Relaxed structures from a DFT study of the etch step (*O)SiF3 + HF(g) + MeOH(g) → *OH + CH3OH(g) + SiF4(g) (HF breaking the last Si-O back bond, with MeOH as the proton's relay; once the site has reacted with 2 HF) on amorphous SiO2 with 4.1 OH per nm²

They can include metastable forms, forms that only their symmetry keeps from distorting, and reference structures, such as a clean host or a free molecule. Many lattices were held, and may come from another functional. Learned potentials proposed many of the starting structures, and made any amorphous part.

A slab (1 C, 4 F, 18 H, 60 O and 29 Si atoms), relaxed in r2SCAN+rVV10 with the first 34 atoms held:
112
Lattice="12.0481 0 0 -0.1842 12.0409 0 0 0 27.5" pbc="T T F"
H 6.495 8.504 6
H 1.397 2.37 6.221
H 5.891 4.253 6.189
H 11.44 11.547 6.235
O 0.269 11.591 6.618
O 0.771 2.226 6.933
O 8.161 3.645 7.092
H 10.633 4.226 7.212
Si 6.606 3.958 7.436
Si 6.571 8.685 7.449
Si 0.771 0.764 7.654
O 7.192 10.182 7.743
H 2.94 4.14 7.884
Si 9.444 3.98 8.027
O 5.941 2.668 8.148
O 7.549 7.546 8.092
O 5.076 8.57 8.086
O 2.237 0.405 8.21
O 6.488 5.182 8.481
O 9.145 0.083 8.704
O 11.695 0.874 8.784
O 9.067 5.368 8.81
O 3.884 10.753 8.875
O 9.703 2.679 8.951
Si 7.654 6.183 8.968
Si 7.948 10.878 9
Si 3.326 0.06 9.347
Si 10.2 1.178 9.301
Si 4.285 9.267 9.312
O 8.806 9.659 9.647
O 2.968 8.441 9.835
O 6.863 11.426 10.101
O 5.329 9.28 10.562
O 2.308 11.819 10.685
Si 2.961 4.269 9.348
O 2.969 5.868 9.488
Si 5.347 2.514 9.645
O 4.48 1.15 9.653
O 4.337 3.716 10
O 1.74 3.56 10.172
O 7.33 6.462 10.527
Si 2.852 7.019 10.586
O 6.59 2.62 10.672
O 10.271 1.047 10.904
Si 9.21 9.513 11.221
O 1.435 6.791 11.338
O 10.723 9.948 11.487
O 4.158 7.029 11.566
O 11.734 3.089 11.746
Si 1.299 3.245 11.714
Si 7.101 11.562 11.697
O 8.987 8.018 11.764
O 9.052 3.165 11.851
Si 4.977 8.401 11.915
Si 10.39 2.227 12.02
Si 7.553 2.532 11.969
Si 7.67 7.101 11.963
O 8.224 10.464 12.109
Si 2.038 0.261 12.154
O 7.831 0.95 12.163
O 2.036 1.889 12.245
O 0.344 11.775 12.285
O 6.414 7.982 12.527
O 1.714 4.527 12.645
O 5.826 11.329 12.67
Si 1.209 6.071 12.782
Si 11.581 10.467 12.752
O 4.017 9.231 12.903
O 7.995 5.994 13.078
O 0.505 9.244 13.159
O 6.775 3.105 13.266
O 2.774 11.574 13.273
O 11.734 6.1 13.355
O 10.419 1.573 13.483
O 2.021 7.065 13.8
H 7.325 3.607 13.918
Si 3.413 10.266 13.996
H 7.849 10.369 14.048
O 10.639 11.008 13.969
H 6.35 1.741 14.291
Si 1.247 8.408 14.346
Si 5.921 11.512 14.304
Si 10.905 0.488 14.586
Si 8.327 6.021 14.668
O 7.269 10.66 14.773
O 6.15 0.965 14.854
Si 11.35 6.449 14.926
O 2.357 9.44 14.923
O 4.633 10.762 14.935
O 0.409 0.718 15.013
O 8.261 4.436 15.018
O 9.753 6.694 14.986
H 6.334 6.837 15.267
O 0.087 7.837 15.329
O 7.263 6.937 15.493
H 0.583 1.491 15.559
O 9.895 0.567 15.85
H 8.44 4.022 15.88
O 11.846 5.311 15.941
H 11.419 4.442 16.016
H 7.941 10.532 16.076
F 10.791 2.786 16.204
O 8.334 10.406 17.024
Si 9.808 1.687 17.061
F 8.632 2.803 17.096
H 7.268 8.677 17.318
H 8.48 11.349 17.414
C 7.416 9.621 17.839
F 8.755 0.629 17.922
H 6.476 10.158 17.964
F 10.847 1.646 18.266
H 7.902 9.46 18.798

A slab (1 C, 4 F, 18 H, 60 O and 29 Si atoms), relaxed in r2SCAN+rVV10 with the first 34 atoms held:
112
Lattice="12.0481 0 0 -0.1842 12.0409 0 0 0 27.5" pbc="T T F"
H 6.495 8.504 6
H 1.397 2.37 6.221
H 5.891 4.253 6.189
H 11.44 11.547 6.235
O 0.269 11.591 6.618
O 0.771 2.226 6.933
O 8.161 3.645 7.092
H 10.633 4.226 7.212
Si 6.606 3.958 7.436
Si 6.571 8.685 7.449
Si 0.771 0.764 7.654
O 7.192 10.182 7.743
H 2.94 4.14 7.884
Si 9.444 3.98 8.027
O 5.941 2.668 8.148
O 7.549 7.546 8.092
O 5.076 8.57 8.086
O 2.237 0.405 8.21
O 6.488 5.182 8.481
O 9.145 0.083 8.704
O 11.695 0.874 8.784
O 9.067 5.368 8.81
O 3.884 10.753 8.875
O 9.703 2.679 8.951
Si 7.654 6.183 8.968
Si 7.948 10.878 9
Si 3.326 0.06 9.347
Si 10.2 1.178 9.301
Si 4.285 9.267 9.312
O 8.806 9.659 9.647
O 2.968 8.441 9.835
O 6.863 11.426 10.101
O 5.329 9.28 10.562
O 2.308 11.819 10.685
Si 2.938 4.273 9.35
O 2.973 5.871 9.497
O 4.484 1.148 9.658
Si 5.344 2.522 9.651
O 4.302 3.699 9.999
O 1.694 3.604 10.184
O 7.345 6.475 10.524
Si 2.872 7.025 10.593
O 6.569 2.689 10.694
O 10.257 1.042 10.905
Si 9.273 9.523 11.193
O 1.456 6.806 11.353
O 10.828 9.884 11.373
O 4.164 7.046 11.584
Si 1.267 3.258 11.724
Si 7.153 11.519 11.715
O 11.708 3.059 11.805
O 9.01 8.044 11.762
O 9.027 3.139 11.921
Si 4.986 8.422 11.927
Si 10.356 2.193 12.045
Si 7.503 2.54 12.014
Si 7.685 7.132 11.952
Si 2.051 0.295 12.14
O 7.742 0.957 12.145
O 8.411 10.57 12.062
O 2.046 1.918 12.228
O 0.346 11.815 12.257
O 6.433 8.015 12.508
Si 11.677 10.421 12.624
O 1.666 4.534 12.676
Si 1.198 6.087 12.78
O 5.984 11.109 12.761
O 4.005 9.245 12.91
O 0.66 9.236 12.996
O 8.008 6.034 13.075
O 6.743 3.063 13.337
O 11.705 6.158 13.312
O 2.769 11.613 13.267
O 10.389 1.46 13.487
O 1.992 7.039 13.859
O 10.767 10.87 13.908
H 7.223 3.636 13.971
Si 3.428 10.315 13.986
Si 1.277 8.455 14.284
Si 6.132 11.111 14.413
Si 10.99 0.364 14.494
H 6.774 1.277 14.513
Si 8.227 6.164 14.682
Si 11.287 6.567 14.846
O 0.43 0.819 14.947
O 2.345 9.493 14.909
O 7.026 9.86 14.932
O 4.617 10.835 14.932
O 6.942 0.443 14.976
O 9.706 6.806 14.96
H 6.97 8.001 15.141
O 8.079 4.633 15.189
O 0.004 7.992 15.211
H 7.926 9.985 15.29
O 7.128 7.078 15.412
H 10.088 9.254 15.688
O 10.036 0.238 15.841
H 8.677 4.176 15.792
H 0.591 0.876 15.895
O 11.65 5.404 15.911
H 0.516 5.158 16.068
H 9.659 11.322 16.084
F 9.411 2.513 16.225
O 9.437 9.753 16.204
H 8.638 8.159 17.282
Si 9.794 1.482 17.39
C 9.192 9.081 17.461
F 11.365 1.296 17.61
F 8.851 0.304 17.889
H 10.139 8.872 17.962
H 8.598 9.764 18.064
F 9.513 2.488 18.602

A slab (1 C, 4 F, 18 H, 60 O and 29 Si atoms), relaxed in r2SCAN+rVV10 with the first 34 atoms held:
112
Lattice="12.0481 0 0 -0.1842 12.0409 0 0 0 27.5" pbc="T T F"
H 6.495 8.504 6
H 1.397 2.37 6.221
H 5.891 4.253 6.189
H 11.44 11.547 6.235
O 0.269 11.591 6.618
O 0.771 2.226 6.933
O 8.161 3.645 7.092
H 10.633 4.226 7.212
Si 6.606 3.958 7.436
Si 6.571 8.685 7.449
Si 0.771 0.764 7.654
O 7.192 10.182 7.743
H 2.94 4.14 7.884
Si 9.444 3.98 8.027
O 5.941 2.668 8.148
O 7.549 7.546 8.092
O 5.076 8.57 8.086
O 2.237 0.405 8.21
O 6.488 5.182 8.481
O 9.145 0.083 8.704
O 11.695 0.874 8.784
O 9.067 5.368 8.81
O 3.884 10.753 8.875
O 9.703 2.679 8.951
Si 7.654 6.183 8.968
Si 7.948 10.878 9
Si 3.326 0.06 9.347
Si 10.2 1.178 9.301
Si 4.285 9.267 9.312
O 8.806 9.659 9.647
O 2.968 8.441 9.835
O 6.863 11.426 10.101
O 5.329 9.28 10.562
O 2.308 11.819 10.685
Si 2.935 4.273 9.35
O 2.969 5.871 9.498
O 4.483 1.148 9.658
Si 5.343 2.522 9.65
O 4.3 3.7 9.999
O 1.692 3.603 10.185
O 7.343 6.477 10.523
Si 2.871 7.025 10.593
O 6.566 2.689 10.695
O 10.257 1.043 10.906
Si 9.275 9.523 11.193
O 1.455 6.807 11.355
O 10.83 9.881 11.373
O 4.165 7.044 11.582
Si 1.266 3.258 11.726
Si 7.156 11.518 11.715
O 11.707 3.059 11.81
O 9.009 8.045 11.762
O 9.025 3.14 11.919
Si 4.986 8.421 11.926
Si 10.353 2.195 12.047
Si 7.501 2.54 12.015
Si 7.683 7.133 11.95
Si 2.053 0.296 12.142
O 7.739 0.957 12.146
O 8.416 10.573 12.061
O 2.048 1.919 12.228
O 0.347 11.815 12.254
O 6.432 8.015 12.508
Si 11.677 10.422 12.624
O 1.665 4.534 12.677
Si 1.198 6.088 12.783
O 5.991 11.1 12.762
O 4.004 9.243 12.908
O 0.66 9.238 13.001
O 8.005 6.033 13.071
O 6.744 3.061 13.339
O 11.706 6.16 13.316
O 2.775 11.613 13.266
O 10.38 1.468 13.493
O 1.994 7.039 13.862
O 10.767 10.878 13.905
H 7.234 3.628 13.972
Si 3.432 10.314 13.985
Si 1.28 8.456 14.286
Si 6.144 11.09 14.412
Si 11.009 0.372 14.488
H 6.808 1.253 14.532
Si 8.231 6.164 14.676
Si 11.282 6.575 14.846
O 0.469 0.801 14.9
O 9.702 6.825 14.949
O 2.35 9.492 14.909
O 7.036 9.836 14.93
O 4.628 10.822 14.93
O 6.966 0.413 14.986
O 8.116 4.621 15.154
O 0.009 7.994 15.216
H 6.977 7.99 15.17
H 7.944 9.966 15.268
O 7.127 7.059 15.422
H 10.132 9.293 15.709
H 0.597 1.03 15.827
O 10.094 0.271 15.864
H 8.613 4.201 15.864
O 11.627 5.409 15.914
H 0.491 5.189 16.116
H 9.691 11.361 16.103
O 9.449 9.776 16.2
F 9.227 2.468 16.358
H 8.822 8.102 17.272
Si 9.898 1.514 17.448
F 11.497 1.524 17.448
C 9.194 9.11 17.459
F 9.165 0.238 18.046
H 8.435 9.7 17.968
H 10.105 9.084 18.061
F 9.679 2.481 18.703

A slab (1 C, 4 F, 18 H, 60 O and 29 Si atoms), relaxed in r2SCAN+rVV10 with the first 34 atoms held:
112
Lattice="12.0481 0 0 -0.1842 12.0409 0 0 0 27.5" pbc="T T F"
H 6.495 8.504 6
H 1.397 2.37 6.221
H 5.891 4.253 6.189
H 11.44 11.547 6.235
O 0.269 11.591 6.618
O 0.771 2.226 6.933
O 8.161 3.645 7.092
H 10.633 4.226 7.212
Si 6.606 3.958 7.436
Si 6.571 8.685 7.449
Si 0.771 0.764 7.654
O 7.192 10.182 7.743
H 2.94 4.14 7.884
Si 9.444 3.98 8.027
O 5.941 2.668 8.148
O 7.549 7.546 8.092
O 5.076 8.57 8.086
O 2.237 0.405 8.21
O 6.488 5.182 8.481
O 9.145 0.083 8.704
O 11.695 0.874 8.784
O 9.067 5.368 8.81
O 3.884 10.753 8.875
O 9.703 2.679 8.951
Si 7.654 6.183 8.968
Si 7.948 10.878 9
Si 3.326 0.06 9.347
Si 10.2 1.178 9.301
Si 4.285 9.267 9.312
O 8.806 9.659 9.647
O 2.968 8.441 9.835
O 6.863 11.426 10.101
O 5.329 9.28 10.562
O 2.308 11.819 10.685
Si 2.95 4.275 9.348
O 2.981 5.872 9.502
O 4.482 1.148 9.659
Si 5.346 2.518 9.65
O 4.315 3.704 9.999
O 1.71 3.598 10.175
O 7.342 6.469 10.525
Si 2.87 7.028 10.595
O 6.57 2.667 10.697
O 10.263 1.048 10.903
Si 9.277 9.516 11.193
O 1.449 6.815 11.347
O 10.819 9.911 11.388
O 4.16 7.05 11.59
Si 1.271 3.268 11.713
Si 7.156 11.507 11.712
O 11.708 3.097 11.759
O 9.021 8.03 11.752
O 9.024 3.146 11.9
Si 4.99 8.421 11.929
Si 10.371 2.217 12.028
Si 7.515 2.52 12.006
Si 7.691 7.126 11.95
Si 2.044 0.295 12.142
O 7.769 0.939 12.147
O 8.388 10.537 12.065
O 2.034 1.922 12.231
O 0.344 11.828 12.297
O 6.438 8.008 12.506
O 1.676 4.544 12.663
Si 11.619 10.469 12.672
Si 1.199 6.097 12.778
O 5.987 11.113 12.767
O 4.021 9.253 12.916
O 8.011 6.021 13.072
O 0.589 9.275 13.067
O 6.752 3.004 13.346
O 11.713 6.153 13.324
O 2.776 11.621 13.267
O 10.443 1.523 13.472
O 1.99 7.065 13.844
O 10.642 10.921 13.895
H 7.222 3.601 13.966
Si 3.432 10.321 13.988
Si 1.263 8.468 14.303
Si 6.147 11.073 14.412
H 6.744 1.261 14.477
Si 10.745 0.376 14.577
Si 8.237 6.135 14.676
Si 11.307 6.545 14.866
O 2.356 9.493 14.91
O 4.628 10.844 14.933
O 6.963 0.44 14.954
O 9.723 6.727 14.972
O 7.045 9.855 14.954
O 8.104 4.575 15.129
H 7.018 7.968 15.226
O 0.142 0.6 15.28
O 0.022 7.965 15.252
H 7.973 9.898 15.31
H 8.647 0.468 15.42
O 7.141 7.025 15.44
H 10.183 9.377 15.631
O 9.587 0.477 15.705
O 11.717 5.383 15.922
H 0.166 1.176 16.049
H 8.306 4.266 16.016
O 9.356 9.555 16.095
H 0.589 5.299 16.181
F 8.623 2.585 17.164
H 9.554 7.898 17.352
C 9.385 8.978 17.397
F 11.012 1.708 17.717
H 8.409 9.165 17.846
H 10.157 9.449 18.013
Si 9.496 1.696 18.122
F 8.916 0.266 18.331
F 9.432 2.412 19.517

A slab (1 C, 4 F, 18 H, 60 O and 29 Si atoms), relaxed in r2SCAN+rVV10 with the first 34 atoms held:
112
Lattice="12.0481 0 0 -0.1842 12.0409 0 0 0 27.5" pbc="T T F"
H 6.495 8.504 6
H 1.397 2.37 6.221
H 5.891 4.253 6.189
H 11.44 11.547 6.235
O 0.269 11.591 6.618
O 0.771 2.226 6.933
O 8.161 3.645 7.092
H 10.633 4.226 7.212
Si 6.606 3.958 7.436
Si 6.571 8.685 7.449
Si 0.771 0.764 7.654
O 7.192 10.182 7.743
H 2.94 4.14 7.884
Si 9.444 3.98 8.027
O 5.941 2.668 8.148
O 7.549 7.546 8.092
O 5.076 8.57 8.086
O 2.237 0.405 8.21
O 6.488 5.182 8.481
O 9.145 0.083 8.704
O 11.695 0.874 8.784
O 9.067 5.368 8.81
O 3.884 10.753 8.875
O 9.703 2.679 8.951
Si 7.654 6.183 8.968
Si 7.948 10.878 9
Si 3.326 0.06 9.347
Si 10.2 1.178 9.301
Si 4.285 9.267 9.312
O 8.806 9.659 9.647
O 2.968 8.441 9.835
O 6.863 11.426 10.101
O 5.329 9.28 10.562
O 2.308 11.819 10.685
Si 2.973 4.269 9.345
O 2.99 5.868 9.479
Si 5.352 2.509 9.645
O 4.477 1.151 9.653
O 4.342 3.711 10.005
O 1.744 3.581 10.178
O 7.318 6.468 10.522
Si 2.873 7.017 10.575
O 6.602 2.621 10.662
O 10.269 1.037 10.905
Si 9.205 9.522 11.219
O 1.449 6.787 11.32
O 10.744 9.915 11.429
O 4.164 7.03 11.567
O 11.734 3.087 11.736
Si 1.297 3.241 11.71
Si 7.091 11.546 11.724
O 8.985 8.021 11.757
O 9.068 3.149 11.87
Si 4.979 8.408 11.921
Si 10.402 2.21 12.021
Si 7.557 2.535 11.963
Si 7.672 7.106 11.954
Si 2.023 0.264 12.141
O 8.252 10.489 12.092
O 7.8 0.957 12.2
O 2.032 1.89 12.24
O 0.319 11.795 12.25
O 6.408 7.966 12.546
O 1.692 4.52 12.663
Si 11.595 10.451 12.682
O 5.801 11.317 12.669
Si 1.206 6.07 12.75
O 3.994 9.21 12.91
O 8.012 5.98 13.049
O 0.549 9.24 13.083
O 6.785 3.213 13.215
O 11.72 6.124 13.302
O 2.702 11.543 13.268
O 10.476 1.565 13.492
O 1.997 7.037 13.811
H 7.363 3.574 13.92
O 10.662 10.938 13.918
H 5.797 2.034 13.999
Si 3.401 10.268 13.987
Si 1.252 8.418 14.294
Si 5.703 11.815 14.263
O 5.322 1.27 14.378
Si 10.838 0.408 14.562
Si 8.315 6.001 14.639
Si 11.304 6.492 14.847
H 6.459 7.209 14.912
O 2.336 9.436 14.922
O 4.583 10.826 14.909
O 9.726 6.721 14.962
H 8.023 0.026 15.139
O 8.358 4.433 15.095
O 7.062 11.481 15.055
O 0.25 0.764 15.179
O 0.046 7.882 15.27
O 7.143 6.781 15.437
F 8.658 9.295 15.404
H 9.131 4.089 15.552
O 9.632 0.5 15.66
H 0.539 0.115 15.834
H 0.439 4.837 15.854
O 11.628 5.266 15.86
H 11.189 9.668 16.103
H 9.556 11.931 16.405
F 6.376 9.187 16.688
O 11.23 10.415 16.717
Si 7.922 9.356 16.779
F 8.265 10.705 17.514
F 8.516 8.228 17.695
H 0.588 9.45 17.929
C 11.646 9.91 17.992
H 10.93 9.18 18.382
H 11.689 10.761 18.672

A slab (1 C, 4 F, 18 H, 60 O and 29 Si atoms), relaxed in r2SCAN+rVV10 with the first 34 atoms held:
112
Lattice="12.0481 0 0 -0.1842 12.0409 0 0 0 27.5" pbc="T T F"
H 6.495 8.504 6
H 1.397 2.37 6.221
H 5.891 4.253 6.189
H 11.44 11.547 6.235
O 0.269 11.591 6.618
O 0.771 2.226 6.933
O 8.161 3.645 7.092
H 10.633 4.226 7.212
Si 6.606 3.958 7.436
Si 6.571 8.685 7.449
Si 0.771 0.764 7.654
O 7.192 10.182 7.743
H 2.94 4.14 7.884
Si 9.444 3.98 8.027
O 5.941 2.668 8.148
O 7.549 7.546 8.092
O 5.076 8.57 8.086
O 2.237 0.405 8.21
O 6.488 5.182 8.481
O 9.145 0.083 8.704
O 11.695 0.874 8.784
O 9.067 5.368 8.81
O 3.884 10.753 8.875
O 9.703 2.679 8.951
Si 7.654 6.183 8.968
Si 7.948 10.878 9
Si 3.326 0.06 9.347
Si 10.2 1.178 9.301
Si 4.285 9.267 9.312
O 8.806 9.659 9.647
O 2.968 8.441 9.835
O 6.863 11.426 10.101
O 5.329 9.28 10.562
O 2.308 11.819 10.685
Si 2.952 4.27 9.348
O 2.973 5.868 9.49
Si 5.347 2.519 9.65
O 4.481 1.151 9.659
O 4.321 3.71 9.999
O 1.723 3.576 10.178
O 7.34 6.467 10.526
Si 2.87 7.021 10.586
O 6.576 2.668 10.691
O 10.269 1.049 10.906
Si 9.272 9.523 11.195
O 1.45 6.797 11.34
O 10.819 9.894 11.393
O 4.17 7.035 11.57
Si 1.284 3.246 11.717
Si 7.149 11.524 11.714
O 11.719 3.089 11.767
O 9.014 8.036 11.75
O 9.037 3.156 11.89
Si 7.685 7.137 11.945
Si 4.984 8.413 11.92
Si 10.376 2.219 12.028
Si 7.527 2.536 11.998
O 7.777 0.955 12.149
O 8.375 10.542 12.063
Si 2.049 0.266 12.154
O 2.026 1.893 12.243
O 0.36 11.769 12.319
O 6.434 8.018 12.507
O 1.7 4.523 12.66
Si 11.614 10.421 12.693
Si 1.219 6.076 12.773
O 5.962 11.162 12.759
O 4.002 9.235 12.894
O 8.011 6.05 13.084
O 0.534 9.206 13.133
O 6.765 3.066 13.323
O 11.732 6.105 13.331
O 2.785 11.595 13.279
O 10.431 1.536 13.484
O 2.023 7.04 13.822
H 7.24 3.655 13.942
O 10.614 10.903 13.882
Si 3.43 10.281 13.993
Si 1.272 8.409 14.346
H 6.585 1.43 14.407
Si 6.097 11.213 14.409
Si 10.755 0.361 14.539
Si 8.241 6.242 14.677
O 6.704 0.632 14.949
Si 11.297 6.492 14.862
O 9.729 6.891 14.935
O 2.359 9.457 14.916
O 4.632 10.768 14.941
O 7.138 10.089 14.963
O 8.11 4.707 15.184
H 7.084 8.143 15.171
H 8.036 10.35 15.217
O 0.086 0.761 15.277
O 0.099 7.822 15.321
O 7.181 7.203 15.41
O 9.504 0.287 15.583
H 9.676 8.606 15.817
H 0.345 0.099 15.941
H 0.236 4.753 15.929
O 11.465 5.252 15.885
H 8.317 4.397 16.069
O 9.606 9.392 16.388
H 10.966 10.023 16.554
F 8.275 2.326 16.728
F 11.814 10.489 16.71
Si 8.888 0.886 16.918
H 8.021 8.696 17.549
F 7.621 11.962 17.509
C 9.072 8.97 17.659
F 10.003 1.042 18.016
H 9.643 8.126 18.056
H 9.161 9.818 18.336

A slab (1 C, 4 F, 18 H, 60 O and 29 Si atoms), relaxed in r2SCAN+rVV10 with the first 34 atoms held:
112
Lattice="12.0481 0 0 -0.1842 12.0409 0 0 0 27.5" pbc="T T F"
H 6.495 8.504 6
H 1.397 2.37 6.221
H 5.891 4.253 6.189
H 11.44 11.547 6.235
O 0.269 11.591 6.618
O 0.771 2.226 6.933
O 8.161 3.645 7.092
H 10.633 4.226 7.212
Si 6.606 3.958 7.436
Si 6.571 8.685 7.449
Si 0.771 0.764 7.654
O 7.192 10.182 7.743
H 2.94 4.14 7.884
Si 9.444 3.98 8.027
O 5.941 2.668 8.148
O 7.549 7.546 8.092
O 5.076 8.57 8.086
O 2.237 0.405 8.21
O 6.488 5.182 8.481
O 9.145 0.083 8.704
O 11.695 0.874 8.784
O 9.067 5.368 8.81
O 3.884 10.753 8.875
O 9.703 2.679 8.951
Si 7.654 6.183 8.968
Si 7.948 10.878 9
Si 3.326 0.06 9.347
Si 10.2 1.178 9.301
Si 4.285 9.267 9.312
O 8.806 9.659 9.647
O 2.968 8.441 9.835
O 6.863 11.426 10.101
O 5.329 9.28 10.562
O 2.308 11.819 10.685
Si 2.962 4.271 9.349
O 2.978 5.869 9.491
Si 5.35 2.515 9.649
O 4.48 1.15 9.656
O 4.335 3.713 10
O 1.739 3.57 10.178
O 7.33 6.467 10.522
Si 2.867 7.021 10.588
O 6.584 2.637 10.689
O 10.279 1.056 10.906
Si 9.249 9.508 11.202
O 1.447 6.798 11.339
O 10.781 9.919 11.419
O 4.169 7.035 11.57
O 11.726 3.107 11.746
Si 1.293 3.252 11.718
Si 7.132 11.538 11.703
O 9.01 8.018 11.753
O 9.04 3.166 11.88
Si 7.681 7.113 11.949
Si 4.987 8.408 11.921
Si 10.386 2.238 12.021
Si 7.54 2.523 11.993
O 7.833 0.944 12.141
O 8.3 10.484 12.089
Si 2.049 0.262 12.158
O 2.024 1.891 12.246
O 0.36 11.767 12.33
O 6.439 8.013 12.509
O 1.71 4.53 12.656
Si 11.587 10.44 12.718
O 5.907 11.246 12.722
Si 1.216 6.081 12.778
O 4.02 9.236 12.904
O 7.995 6.008 13.067
O 0.495 9.221 13.163
O 6.757 3.033 13.312
O 11.737 6.106 13.34
O 2.792 11.589 13.281
O 10.453 1.578 13.484
O 2.021 7.06 13.814
O 10.566 10.951 13.879
H 7.226 3.614 13.95
Si 3.428 10.273 14.001
H 7.933 10.149 14.151
H 6.526 1.491 14.399
Si 1.248 8.409 14.359
Si 6.059 11.275 14.369
Si 10.756 0.407 14.549
Si 8.243 6.145 14.668
O 7.214 10.179 14.805
O 6.623 0.687 14.942
Si 11.298 6.471 14.886
O 9.719 6.749 14.939
O 2.351 9.457 14.917
O 4.641 10.758 14.951
O 8.068 4.597 15.137
H 7.068 8.008 15.18
O 0.105 0.765 15.272
O 0.093 7.81 15.337
O 7.149 7.072 15.41
O 9.509 0.375 15.594
O 11.554 5.232 15.897
H 0.329 0.112 15.955
H 8.265 4.264 16.016
H 0.392 4.896 16.044
H 8.622 9.933 16.216
O 9.396 9.505 16.615
H 10.748 10.127 16.639
F 11.645 10.52 16.705
F 8.217 2.314 16.818
Si 8.871 0.885 16.951
F 7.61 11.911 17.474
H 8.27 8.037 17.565
C 9.008 8.805 17.805
F 9.96 1.016 18.074
H 9.909 8.335 18.198
H 8.603 9.495 18.55

A slab (1 C, 4 F, 18 H, 60 O and 29 Si atoms), relaxed in r2SCAN+rVV10 with the first 34 atoms held:
112
Lattice="12.0481 0 0 -0.1842 12.0409 0 0 0 27.5" pbc="T T F"
H 6.495 8.504 6
H 1.397 2.37 6.221
H 5.891 4.253 6.189
H 11.44 11.547 6.235
O 0.269 11.591 6.618
O 0.771 2.226 6.933
O 8.161 3.645 7.092
H 10.633 4.226 7.212
Si 6.606 3.958 7.436
Si 6.571 8.685 7.449
Si 0.771 0.764 7.654
O 7.192 10.182 7.743
H 2.94 4.14 7.884
Si 9.444 3.98 8.027
O 5.941 2.668 8.148
O 7.549 7.546 8.092
O 5.076 8.57 8.086
O 2.237 0.405 8.21
O 6.488 5.182 8.481
O 9.145 0.083 8.704
O 11.695 0.874 8.784
O 9.067 5.368 8.81
O 3.884 10.753 8.875
O 9.703 2.679 8.951
Si 7.654 6.183 8.968
Si 7.948 10.878 9
Si 3.326 0.06 9.347
Si 10.2 1.178 9.301
Si 4.285 9.267 9.312
O 8.806 9.659 9.647
O 2.968 8.441 9.835
O 6.863 11.426 10.101
O 5.329 9.28 10.562
O 2.308 11.819 10.685
Si 2.952 4.27 9.348
O 2.972 5.868 9.491
Si 5.348 2.519 9.65
O 4.481 1.151 9.659
O 4.322 3.71 10
O 1.723 3.576 10.178
O 7.34 6.467 10.527
Si 2.869 7.021 10.587
O 6.577 2.668 10.691
O 10.269 1.047 10.906
Si 9.272 9.523 11.194
O 1.449 6.797 11.341
O 10.82 9.893 11.391
O 4.168 7.036 11.571
Si 1.284 3.246 11.717
Si 7.149 11.524 11.713
O 11.719 3.087 11.766
O 9.014 8.036 11.75
O 9.038 3.155 11.893
Si 7.685 7.137 11.945
Si 4.984 8.413 11.92
Si 10.377 2.217 12.029
Si 7.527 2.535 11.998
O 7.778 0.955 12.15
O 8.375 10.541 12.063
Si 2.049 0.265 12.154
O 2.028 1.893 12.242
O 0.361 11.769 12.32
O 6.434 8.017 12.507
O 1.699 4.523 12.66
Si 11.616 10.419 12.691
Si 1.218 6.075 12.775
O 5.963 11.163 12.759
O 4.004 9.236 12.896
O 8.012 6.051 13.084
O 0.536 9.205 13.132
O 6.765 3.065 13.324
O 11.732 6.105 13.335
O 2.786 11.595 13.279
O 10.435 1.532 13.484
O 2.023 7.04 13.823
H 7.238 3.656 13.942
O 10.613 10.898 13.88
Si 3.43 10.282 13.993
Si 1.273 8.409 14.345
H 6.589 1.431 14.405
Si 6.096 11.215 14.409
Si 10.757 0.355 14.538
Si 8.239 6.244 14.678
Si 11.299 6.493 14.867
O 9.73 6.883 14.943
O 2.36 9.458 14.916
O 4.632 10.77 14.942
O 6.703 0.633 14.95
O 7.135 10.089 14.965
O 8.097 4.71 15.184
H 7.085 8.15 15.164
H 8.035 10.348 15.217
O 0.089 0.749 15.277
O 0.099 7.826 15.322
O 7.184 7.211 15.408
O 9.507 0.283 15.584
H 9.655 8.587 15.841
H 0.342 0.088 15.944
O 11.473 5.256 15.894
H 0.266 4.802 15.983
H 8.31 4.395 16.066
O 9.586 9.383 16.398
H 10.952 10.011 16.56
F 8.288 2.341 16.707
F 11.8 10.476 16.713
Si 8.897 0.902 16.913
F 7.627 11.988 17.517
H 7.991 8.695 17.552
C 9.035 8.991 17.672
F 10.011 1.069 18.009
H 9.613 8.172 18.106
H 9.096 9.862 18.323
